{"compound": "single silicon vacancy near the boundary between SiO₂ and (110) Si₀.₇₅Ge₀.₂₅ epitaxially strained to Si", "system": "8.7 Å from interface 1 on the Si₀.₇₅Ge₀.₂₅ side, at a site with 3 Ge and 1 Si nearest neighbours", "method": "TASK", "remark": "one site in one model; shallow levels aren't counted", "stable charge with the Fermi level at the VBM of Si0.75Ge0.25 [e]": 0.00, "stable charge with the Fermi level at the CBM of Si0.75Ge0.25 [e]": -2}